An N atom (bonded to 2 C and Zr) of intact adsorbed ZrCp(NMe2)3 on clean (100) surface of germanium with p(2×2) ordering of buckled dimers (adsorbed at a surface density of 0.78 × 10¹⁴ per cm²) was studied in r²SCAN ΔSCF on r²SCAN+rVV10 geometries (remark: not checked against measurements), where its initial-state part of the N 1s shift (relative to N bonded to 2 C and Zr in gaseous ZrCp(NMe2)3, a mean over 3 such atoms) equals 2.84 eV.
Within r²SCAN ΔSCF on r²SCAN+rVV10 geometries, an N atom (in C16H41HfN4, which has no bond to the surface; bonded to 2 C and Hf; one of 3 alike) of reacted Hf(NEt2)4 (turned into C16H41HfN4 (with H from the slab, with no bond to the surface)) on Ru(0001) with 1 ML of H in fcc sites (adsorbed at a surface density of 0.63 × 10¹⁴ per cm²) (remark: not checked against measurements; other products may be lower) is found to have an initial-state part of the N 1s shift (relative to N bonded to 2 C and Hf in gaseous Hf(NEt2)4, after adding the adsorbate-free surface's work function) of 2.24 eV.
Within PBEsol ΔSCF on HSE06 geometries, an N atom (bonded to 1 Si at 1.77 Å and 3 Ga at 1.93 to 2.00 Å; bonded to the added Si; 1.6 Å into the GaN from the interface at the Ga face (0001) of GaN) at a Ga dangling bond (backed by three N) with Si in place of the Ga (charge +1; spin moment 1 μB; 0.9 Å into the GaN from the interface at the Ga face (0001) of GaN) in a stack of SiO2 on the polar faces of GaN (remark: atoms' shifts narrowly missed their lab check; one small model of the interface) is found to have a N 1s initial-state shift with respect to the average binding energy in the interior of the GaN without the defect of 0.39 eV and a screening contribution to the N 1s core-level shift, referenced to the average inside the GaN without the defect of 0.17 eV.
An N atom (bonded to 1 H at 1.01 Å and 2 Si at 1.71 to 1.75 Å; 5.1 Å from the defect's centre; 2.9 Å into the amorphous Si3N4 from the other interface) at an N vacancy (charge 0; spin moment 1 μB; 5.8 Å into the amorphous Si3N4 from the interface) in a stack of SiO2 film on Si3N4 was studied in PBEsol ΔSCF on HSE06 geometries (remark: atoms' shifts narrowly missed their lab check; one small model of the interface; atoms move off their sites; a lower structure may be missing), where its initial-state N 1s binding energy shift relative to the same atom in the defect-free structure equals 0.15 eV and its final-state component of the N 1s CLS vs. the same atom in the defect-free cell equals -0.05 eV.